DFT results

Nb₂Ni₅ [Ibam, orthorhombic]; DFT-LDA; μs (repulsion due to spin fluctuations): 0.23